Relaxed structures from a DFT study of B on Ga's site at the As core of the 90° Shockley partial in GaAs (F-43m)

They can include metastable forms and reference structures, such as a clean host or a free molecule. Learned potentials proposed many of the starting structures, and made any amorphous part.

The defect in the dipole's cell (As288BGa287, charge -3, net moment 1 μB), relaxed in r2SCAN:
576
Lattice="19.6274 -19.6999 0.0151 21.968 19.6999 -0.0305 0 0 16.0337" pbc="T T T"
As 20.425 -16.827 0.027
Ga 22.713 -15.995 0.022
As 15.665 -13.554 0.018
As 22.619 -13.535 0.015
Ga 17.985 -12.723 0.02
Ga 24.901 -12.669 0.005
As 10.98 -10.282 0.024
As 17.967 -10.258 0.014
As 24.881 -10.225 0.003
Ga 13.31 -9.437 0.005
Ga 20.288 -9.434 0.012
As 20.337 -6.974 0.012
As 27.213 -6.971 -0.002
Ga 29.518 -6.175 0.014
Ga 8.603 -6.123 0.019
Ga 15.706 -6.148 0.007
Ga 22.66 -6.141 0.01
As 8.512 -3.663 0.022
As 15.84 -3.689 0.002
As 22.801 -3.683 0.012
As 29.575 -3.726 -0.001
Ga 3.823 -2.866 0.022
Ga 18.203 -2.87 0.009
Ga 25.135 -2.844 0.011
As 18.545 -0.424 0.01
As 38.224 -0.443 -0.015
Ga 20.875 0.417 0.004
As 35.423 2.791 0.009
As 21.136 2.87 0
As 14.354 3.006 -0.008
Ga 23.468 3.705 -0.005
Ga 37.731 3.681 0.006
Ga 16.636 3.758 0
As 30.605 6.051 0.023
As 16.706 6.192 -0.003
As 23.578 6.162 -0.004
Ga 32.936 6.915 0.009
Ga 19.001 6.995 -0.006
Ga 25.911 6.976 -0.004
As 12.13 9.433 -0.013
As 19.024 9.439 -0.007
As 25.948 9.439 -0.006
Ga 14.438 10.206 -0.004
Ga 21.322 10.266 -0.008
Ga 28.277 10.256 -0.002
As 14.421 12.632 0.012
As 21.289 12.717 -0.011
As 28.253 12.723 -0.01
Ga 16.697 13.481 -0.022
Ga 23.59 13.544 -0.01
As 23.49 15.997 -0.013
Ga 18.864 16.798 -0.019
As 3.474 -0.414 0.095
Ga 1.135 0.415 0.05
Ga 7.915 0.401 0.063
Ga 30.597 3.539 0.068
Ga 31.875 -2.961 0.159
Ga 13.886 0.622 0.277
As 32.329 -0.536 0.656
Ga 11.644 0.613 1.309
As 34.679 -0.59 1.823
Ga 12.182 -6.06 1.947
As 12.247 -3.574 1.856
As 10.965 2.936 1.898
Ga 8.7 7.03 1.949
As 16.96 -16.836 2.034
Ga 19.262 -15.997 2.032
As 19.16 -13.539 2.023
As 26.044 -13.495 1.993
Ga 14.432 -12.805 2.024
Ga 21.467 -12.711 2.017
As 14.452 -10.303 2.014
As 21.447 -10.252 2.013
As 28.306 -10.238 1.99
Ga 16.786 -9.456 2.02
Ga 30.611 -9.469 2.004
Ga 9.821 -9.409 2.029
Ga 23.752 -9.408 2.011
As 16.842 -6.98 2.024
As 23.805 -6.952 2.01
As 30.608 -7.042 2.014
As 9.834 -6.91 2.018
Ga 32.916 -6.319 2.05
Ga 19.182 -6.157 2.017
Ga 26.119 -6.114 2.005
As 5.037 -3.672 2.033
As 19.324 -3.694 2.023
As 26.265 -3.651 2.007
Ga 35.109 -3.009 1.982
Ga 21.67 -2.855 2.01
Ga 14.69 -2.813 1.984
Ga 28.605 -2.82 2.028
As 22.008 -0.408 2.002
As 29.148 -0.352 2.006
Ga 17.502 0.411 2.034
Ga 24.386 0.419 1.965
Ga 39.271 0.408 2.009
As 4.237 2.875 2.009
As 17.711 2.871 2.004
As 24.628 2.875 1.986
Ga 34.064 3.414 2.016
Ga 20.015 3.701 2.005
Ga 26.997 3.67 1.983
Ga 6.489 3.762 1.967
Ga 13.207 3.828 1.97
As 34.066 5.973 1.998
As 27.081 6.142 1.989
As 13.267 6.247 1.998
As 20.124 6.156 2.001
Ga 29.434 6.94 2.007
Ga 15.573 6.994 2.003
Ga 22.435 6.987 2.001
As 15.581 9.425 2.008
As 22.473 9.444 1.999
As 29.461 9.428 1.998
Ga 17.873 10.245 1.997
Ga 24.789 10.271 1.998
As 17.839 12.685 1.993
As 24.767 12.731 1.997
Ga 20.121 13.524 1.992
Ga 27.086 13.565 2.001
As 20.02 15.971 1.986
Ga 22.293 16.814 1.986
As 21.972 19.27 1.999
As 32.892 -3.922 2.116
Ga 7.355 -2.793 2.07
As 15.212 -0.4 2.063
Ga 4.663 0.426 2.081
As 31.601 2.482 2.085
As 7.047 -0.337 2.211
B 31.19 0.303 2.197
As 11.757 -0.361 3.638
Ga 11.197 -2.753 3.916
As 32.174 -0.429 3.907
Ga 9.855 3.811 3.928
As 9.844 6.243 3.942
As 20.434 -16.827 4.031
Ga 22.723 -15.991 4.03
As 15.646 -13.587 4.025
As 22.62 -13.535 4.02
Ga 17.968 -12.743 4.023
Ga 24.911 -12.699 4.011
As 10.978 -10.298 4.023
As 17.963 -10.277 4.018
As 24.883 -10.246 4.011
Ga 13.295 -9.416 4.007
Ga 20.284 -9.444 4.015
Ga 27.18 -9.42 3.999
As 20.339 -6.984 4.013
As 27.206 -6.977 4.009
As 13.325 -6.918 3.985
Ga 29.509 -6.186 4.017
Ga 15.68 -6.121 4.024
Ga 22.659 -6.14 4.009
Ga 8.68 -6.011 4.028
As 29.591 -3.751 4.031
As 36.244 -3.773 4.01
As 15.784 -3.651 4.033
As 22.803 -3.685 4.006
As 8.708 -3.5 4.035
Ga 3.791 -2.879 4.024
Ga 18.168 -2.853 4.019
Ga 25.132 -2.846 4.003
As 38.108 -0.45 3.961
As 3.452 -0.422 4.027
As 25.486 -0.404 3.976
Ga 35.674 0.28 4.023
Ga 1.127 0.414 4.015
Ga 14.056 0.398 4.05
Ga 20.875 0.417 4.022
Ga 27.853 0.42 3.974
As 35.362 2.749 4.01
As 14.281 2.874 3.958
As 21.149 2.871 4.003
As 28.111 2.866 4.018
As 7.572 3.002 3.996
Ga 30.52 3.567 4.042
Ga 37.685 3.643 3.998
Ga 16.577 3.689 4.002
Ga 23.483 3.701 3.995
As 16.678 6.143 4.007
As 30.583 6.065 4.005
As 23.593 6.164 3.998
Ga 32.926 6.891 3.999
Ga 12.135 7.034 4
Ga 18.979 6.967 4.005
Ga 25.926 6.985 3.995
As 19.01 9.418 4.003
As 12.13 9.457 4.002
As 25.97 9.456 3.997
Ga 14.443 10.212 4.021
Ga 21.309 10.252 4.002
Ga 28.306 10.291 4.001
As 14.426 12.629 4.041
As 21.275 12.705 4
As 28.312 12.779 3.998
Ga 16.692 13.495 3.998
Ga 23.575 13.532 3.998
As 23.465 15.985 3.994
Ga 18.858 16.809 3.984
Ga 31.849 -2.846 4.059
As 18.523 -0.408 4.077
Ga 8.079 0.614 4.297
Ga 10.316 0.606 5.333
As 10.94 2.932 5.909
As 16.937 -16.851 6.029
Ga 19.244 -16.012 6.03
As 19.149 -13.551 6.028
As 26.042 -13.494 6.028
Ga 14.444 -12.777 6.024
Ga 21.457 -12.722 6.024
As 14.46 -10.286 6.008
As 21.435 -10.263 6.021
As 28.312 -10.241 5.999
Ga 16.793 -9.455 6.018
Ga 9.82 -9.418 6.025
Ga 23.739 -9.421 6.011
Ga 30.611 -9.448 6.016
As 16.85 -6.986 6.012
As 23.78 -6.969 6.015
As 30.612 -7.024 6.021
As 9.833 -6.918 6.028
Ga 19.186 -6.163 6.013
Ga 32.899 -6.221 6.035
Ga 12.178 -6.065 6.008
Ga 26.089 -6.141 6.012
As 32.902 -3.809 6.049
As 5.01 -3.702 6.019
As 19.326 -3.704 6.008
As 26.202 -3.692 6.017
As 12.235 -3.573 6.007
Ga 21.668 -2.865 6.004
Ga 28.516 -2.871 6.021
Ga 35.15 -2.909 6.027
Ga 7.314 -2.814 6.018
As 34.651 -0.551 6.034
As 22.002 -0.419 6.004
As 28.851 -0.437 6.021
Ga 24.335 0.43 5.974
Ga 39.25 0.387 5.975
As 4.231 2.879 6.021
As 17.691 2.865 6.012
As 24.606 2.881 6.008
Ga 34.109 3.507 6.027
Ga 13.23 3.725 5.971
Ga 20.011 3.686 6.004
Ga 26.959 3.701 6.017
Ga 6.493 3.763 6.024
As 34.089 6.031 6.008
As 20.121 6.146 6.007
As 13.255 6.174 5.988
As 27.069 6.162 6.009
Ga 29.428 6.936 6.012
Ga 8.706 7.02 5.962
Ga 15.554 6.973 6.013
Ga 22.435 6.974 6.004
As 15.574 9.412 6.027
As 22.47 9.432 6.004
As 29.459 9.426 6.005
Ga 17.867 10.239 6.007
Ga 24.786 10.256 6.002
As 17.834 12.681 6.006
As 24.756 12.715 5.999
Ga 20.115 13.53 6.003
Ga 27.073 13.542 5.996
As 20.014 15.98 5.997
Ga 22.29 16.822 5.998
As 21.991 19.28 5.992
Ga 14.646 -2.785 6.059
As 6.759 -0.402 6.099
Ga 31.254 0.29 6.056
Ga 4.477 0.413 6.063
Ga 17.327 0.418 6.074
As 31.676 2.758 6.066
As 14.932 -0.333 6.201
As 10.207 -0.387 7.641
Ga 10.823 -2.777 7.915
Ga 9.87 3.783 7.928
As 20.421 -16.832 8.036
Ga 22.709 -15.999 8.034
As 15.654 -13.565 8.029
As 22.616 -13.54 8.028
Ga 17.973 -12.732 8.031
Ga 24.897 -12.675 8.019
As 10.976 -10.283 8.034
As 17.959 -10.266 8.027
As 24.874 -10.232 8.017
Ga 13.306 -9.439 8.014
Ga 20.279 -9.442 8.024
Ga 27.178 -9.425 8.002
As 13.356 -6.959 7.991
As 20.323 -6.983 8.025
As 27.199 -6.985 8.013
Ga 15.704 -6.15 8.018
Ga 22.641 -6.151 8.019
Ga 29.502 -6.192 8.022
Ga 8.603 -6.124 8.033
As 29.568 -3.758 8.024
As 36.237 -3.788 8.031
As 8.513 -3.664 8.037
As 15.838 -3.691 8.014
As 22.764 -3.695 8.02
Ga 3.818 -2.869 8.037
Ga 18.2 -2.873 8.017
Ga 25.084 -2.859 8.01
As 18.542 -0.428 8.015
As 25.364 -0.409 8.009
As 38.209 -0.449 8.004
Ga 35.853 0.283 7.958
Ga 20.869 0.416 7.998
Ga 27.694 0.419 7.965
As 35.397 2.753 8.009
As 7.628 2.884 8.003
As 21.135 2.867 8.015
As 28.105 2.857 8.02
As 14.358 3.006 8.008
Ga 23.467 3.7 8.016
Ga 37.694 3.666 8.002
Ga 16.64 3.756 8.017
As 30.574 6.099 8.037
As 9.839 6.218 7.961
As 16.708 6.192 8.018
As 23.582 6.158 8.014
Ga 32.924 6.913 8.009
Ga 12.136 7.003 7.988
Ga 19.004 6.995 8.012
Ga 25.913 6.977 8.019
As 12.132 9.433 7.992
As 19.024 9.44 8.013
As 25.948 9.438 8.013
Ga 14.426 10.245 8.022
Ga 28.28 10.247 8.015
Ga 21.323 10.265 8.009
As 14.395 12.68 8.039
As 21.286 12.716 8.006
As 28.255 12.716 8.006
Ga 16.686 13.489 8.014
Ga 23.587 13.542 8.005
As 23.485 15.996 8.001
Ga 18.851 16.8 8.006
Ga 31.86 -2.959 8.084
As 3.465 -0.416 8.106
Ga 1.121 0.409 8.055
Ga 7.915 0.4 8.078
Ga 30.517 3.611 8.06
As 32.21 -0.568 8.198
Ga 13.893 0.621 8.292
Ga 11.649 0.613 9.325
As 12.249 -3.573 9.871
As 34.662 -0.511 9.917
As 10.967 2.937 9.914
As 16.956 -16.835 10.031
Ga 19.256 -16.001 10.037
As 19.156 -13.543 10.032
As 26.044 -13.498 10.007
Ga 14.452 -12.771 10.035
Ga 21.461 -12.72 10.03
As 14.461 -10.28 10.028
As 21.434 -10.263 10.027
As 28.309 -10.241 10.002
Ga 30.621 -9.477 10.011
Ga 9.821 -9.406 10.043
Ga 16.793 -9.446 10.034
Ga 23.736 -9.429 10.025
As 30.618 -7.055 10.012
As 16.84 -6.974 10.039
As 23.769 -6.979 10.023
As 9.835 -6.908 10.033
Ga 19.177 -6.158 10.032
Ga 26.077 -6.163 10.015
Ga 12.184 -6.059 9.961
As 5.037 -3.674 10.047
As 19.307 -3.697 10.039
As 26.171 -3.713 10.013
Ga 21.646 -2.862 10.027
Ga 28.477 -2.908 10.01
Ga 35.124 -2.891 10.022
Ga 14.694 -2.812 9.999
As 28.722 -0.457 9.972
As 21.925 -0.411 10.036
Ga 24.258 0.433 10.012
Ga 39.281 0.408 10.008
As 4.234 2.873 10.023
As 17.713 2.866 10.021
As 24.608 2.878 10.026
Ga 34.139 3.516 10.012
Ga 20.017 3.695 10.024
Ga 26.981 3.685 10.035
Ga 6.487 3.76 9.982
Ga 13.209 3.83 9.985
As 34.091 6.037 10.01
As 13.266 6.249 10.014
As 20.128 6.151 10.017
As 27.074 6.153 10.028
Ga 29.43 6.94 10.05
Ga 8.701 7.028 9.962
Ga 15.57 7.003 10.019
Ga 22.438 6.984 10.019
As 15.576 9.439 10.024
As 22.476 9.442 10.015
As 29.462 9.429 10.027
Ga 17.872 10.247 10.02
Ga 24.791 10.272 10.017
As 17.837 12.686 10.018
As 24.768 12.732 10.013
Ga 20.119 13.527 10.011
Ga 27.088 13.562 10.017
As 20.02 15.974 10.006
Ga 22.293 16.814 10.005
As 21.978 19.269 10.016
Ga 32.895 -6.217 10.08
As 32.871 -3.791 10.138
Ga 7.355 -2.794 10.085
As 15.219 -0.4 10.08
Ga 4.659 0.424 10.092
Ga 17.512 0.406 10.052
As 31.689 2.731 10.074
As 7.044 -0.337 10.225
Ga 31.07 0.299 10.183
As 11.761 -0.361 11.654
Ga 11.2 -2.753 11.933
Ga 35.805 0.367 11.887
Ga 9.855 3.812 11.944
As 20.427 -16.828 12.043
Ga 22.718 -15.997 12.044
As 15.671 -13.554 12.036
As 22.612 -13.544 12.035
Ga 17.987 -12.727 12.037
Ga 24.903 -12.716 12.027
As 10.981 -10.279 12.042
As 17.969 -10.265 12.034
As 24.866 -10.269 12.026
Ga 27.162 -9.462 12.013
Ga 13.303 -9.403 12.024
Ga 20.286 -9.443 12.032
As 20.331 -6.985 12.032
As 27.166 -7.031 12.019
As 13.327 -6.909 12.003
Ga 29.476 -6.303 12.013
Ga 22.645 -6.15 12.028
Ga 15.683 -6.116 12.043
Ga 8.682 -6.011 12.046
As 29.479 -3.894 11.998
As 36.243 -3.753 12.023
As 22.769 -3.696 12.027
Ga 3.796 -2.877 12.04
Ga 18.169 -2.854 12.045
Ga 25.087 -2.869 12.018
As 3.456 -0.421 12.045
As 25.347 -0.418 12.019
As 38.176 -0.433 12.005
Ga 1.132 0.416 12.03
Ga 27.662 0.391 11.962
As 28.14 2.825 12.038
As 35.418 2.822 12.016
As 14.28 2.874 11.975
As 21.141 2.87 12.031
As 7.572 3.003 12.012
Ga 16.577 3.685 12.016
Ga 23.473 3.705 12.029
Ga 37.732 3.681 12.004
As 16.679 6.14 12.017
As 9.844 6.245 11.959
As 23.591 6.167 12.024
Ga 32.939 6.918 12.017
Ga 12.136 7.036 12.017
Ga 18.98 6.962 12.02
Ga 25.923 6.996 12.025
As 19.013 9.412 12.018
As 12.13 9.461 12.019
As 25.97 9.464 12.021
Ga 14.436 10.236 12.033
Ga 21.311 10.251 12.018
Ga 28.308 10.293 12.028
As 21.279 12.704 12.014
As 28.314 12.78 12.018
Ga 16.691 13.508 12.021
Ga 23.578 13.534 12.014
As 23.471 15.987 12.01
Ga 18.865 16.816 12.007
As 15.784 -3.648 12.054
As 8.71 -3.499 12.051
As 18.513 -0.409 12.111
Ga 14.059 0.397 12.067
Ga 20.858 0.418 12.076
Ga 30.582 3.564 12.088
As 30.595 6.068 12.064
As 14.415 12.665 12.051
Ga 31.704 -3.011 12.159
Ga 8.078 0.614 12.311
As 31.199 -0.612 12.614
Ga 10.316 0.606 13.348
As 28.939 -0.594 13.791
As 34.824 -0.469 13.945
As 10.938 2.933 13.925
As 19.155 -13.544 14.046
As 26.041 -13.496 14.046
Ga 14.496 -12.723 14.04
Ga 21.461 -12.723 14.043
As 21.432 -10.265 14.039
As 14.483 -10.248 14.027
As 28.311 -10.244 14.018
Ga 30.614 -9.456 14.041
Ga 9.821 -9.415 14.049
Ga 16.812 -9.433 14.038
Ga 23.735 -9.433 14.03
As 16.859 -6.97 14.033
As 23.768 -6.983 14.033
As 30.611 -7.029 14.043
As 9.834 -6.916 14.048
Ga 19.195 -6.154 14.038
Ga 26.076 -6.178 14.026
Ga 12.179 -6.064 14.029
As 5.012 -3.698 14.036
As 19.332 -3.698 14.036
As 26.156 -3.733 14.028
As 12.235 -3.572 14.026
Ga 28.464 -2.989 13.987
Ga 21.675 -2.861 14.041
Ga 35.098 -2.925 14.013
Ga 7.317 -2.812 14.035
Ga 39.295 0.412 14.004
As 4.228 2.88 14.038
As 17.686 2.865 14.031
As 24.618 2.882 14.032
Ga 13.228 3.726 13.989
Ga 20.004 3.687 14.028
Ga 26.978 3.692 14.013
Ga 34.237 3.657 14.042
Ga 6.491 3.762 14.041
As 20.118 6.146 14.026
As 34.147 6.13 14.028
As 13.253 6.176 14.007
As 27.076 6.156 14.028
Ga 8.706 7.018 13.981
Ga 15.554 6.968 14.02
Ga 22.43 6.979 14.023
As 15.576 9.406 14.025
As 22.47 9.436 14.022
As 29.462 9.423 14.035
Ga 17.871 10.233 14.019
Ga 24.784 10.262 14.022
As 17.844 12.675 14.012
As 24.758 12.719 14.017
Ga 20.124 13.529 14.017
Ga 27.074 13.548 14.013
As 20.027 15.98 14.011
Ga 22.303 16.823 14.017
As 22.017 19.284 14.021
As 16.952 -16.834 14.051
Ga 19.257 -16.004 14.051
Ga 32.907 -6.243 14.076
As 32.87 -3.812 14.126
Ga 14.646 -2.785 14.081
As 6.761 -0.4 14.115
As 22.011 -0.415 14.058
Ga 4.479 0.415 14.081
Ga 17.321 0.419 14.104
Ga 24.348 0.43 14.06
As 31.901 2.804 14.113
Ga 29.435 6.932 14.055
As 14.928 -0.332 14.223
Ga 32.553 0.409 14.376
As 10.205 -0.387 15.656
Ga 10.822 -2.777 15.933
Ga 9.868 3.782 15.946
Ga 27.184 -9.416 16.023
As 13.358 -6.957 16.013
As 36.244 -3.782 16.006
As 25.587 -0.411 15.998
Ga 35.895 0.343 15.956
Ga 28.031 0.407 15.991
As 7.626 2.885 16.021
As 28.177 2.859 15.989
As 9.837 6.217 15.981
Ga 12.134 7.002 16.009
